G₀W₀@r2SCAN (with r2SCAN's spin-orbit coupling added) gives BiAsO3 in P2_1/m, #11 a calculated spin-orbit-corrected G0W0 minimum direct gap of 3.34 eV and a calculated direct QP gap minus fundamental QP gap (G_0W_0, SOC included) of 0.13 eV.
G₀W₀@r2SCAN predicts that Sc4O4(OH)2S in R-3m has a calculated spin-orbit-corrected G0W0 minimum direct gap of 4.70 eV and a calculated direct QP gap minus fundamental QP gap (G_0W_0, SOC included) of 0.51 eV.
G₀W₀@r2SCAN (with r2SCAN's spin-orbit coupling added) gives MgZn2In4Al3SnSbN12 in P1, #1 a calculated spin-orbit-corrected G0W0 minimum direct gap of 1.96 eV and a calculated direct QP gap minus fundamental QP gap (G_0W_0, SOC included) of 0.00 eV.
G₀W₀@r2SCAN (with r2SCAN's spin-orbit coupling added) gives Ca2Y4O4TeF6 in I4/mmm, #139 a calculated spin-orbit-corrected G0W0 minimum direct gap of 3.75 eV and a calculated direct QP gap minus fundamental QP gap (G_0W_0, SOC included) of 1.24 eV.
G₀W₀@r2SCAN (with r2SCAN's spin-orbit coupling added) predicts that Ag2ZnSiS4 in Pc, #7 has a calculated spin-orbit-corrected G0W0 minimum direct gap of 3.19 eV and a calculated direct QP gap minus fundamental QP gap (G_0W_0, SOC included) of 0.10 eV.
G₀W₀@r2SCAN (with r2SCAN's spin-orbit coupling added) gives germanium selenide in Pmn2_1, #31 a calculated spin-orbit-corrected G0W0 minimum direct gap of 1.32 eV and a calculated direct QP gap minus fundamental QP gap (G_0W_0, SOC included) of 0.30 eV.
G₀W₀@r2SCAN (with r2SCAN's spin-orbit coupling added) predicts that ordered Mg0.5Cd0.5As2 in Pc, #7 has a calculated spin-orbit-corrected G0W0 minimum direct gap of 2.06 eV and a calculated direct QP gap minus fundamental QP gap (G_0W_0, SOC included) of 0.16 eV.
G₀W₀@r2SCAN (with r2SCAN's spin-orbit coupling added) predicts that Ag2Hg2SiSeS4 in C2, #5 has a calculated spin-orbit-corrected G0W0 minimum direct gap of 1.41 eV and a calculated direct QP gap minus fundamental QP gap (G_0W_0, SOC included) of 0.00 eV.
G₀W₀@r2SCAN (with r2SCAN's spin-orbit coupling added) gives rubidium aluminate in I-42d, #122 a calculated spin-orbit-corrected G0W0 minimum direct gap of 7.08 eV and a calculated direct QP gap minus fundamental QP gap (G_0W_0, SOC included) of 0.00 eV.
G₀W₀@r2SCAN (with r2SCAN's spin-orbit coupling added) gives Hg4Zn3BeSe8 in P1, #1 a calculated spin-orbit-corrected G0W0 minimum direct gap of 1.30 eV and a calculated direct QP gap minus fundamental QP gap (G_0W_0, SOC included) of 0.00 eV.
G₀W₀@r2SCAN (with r2SCAN's spin-orbit coupling added) predicts that selenium dioxide in P4_2/mbc, #135 has a calculated spin-orbit-corrected G0W0 minimum direct gap of 6.09 eV and a calculated direct QP gap minus fundamental QP gap (G_0W_0, SOC included) of 0.29 eV.
G₀W₀@r2SCAN (with r2SCAN's spin-orbit coupling added) gives CsSc3Te5 in C2/m, #12 a calculated spin-orbit-corrected G0W0 minimum direct gap of 1.44 eV and a calculated direct QP gap minus fundamental QP gap (G_0W_0, SOC included) of 0.15 eV.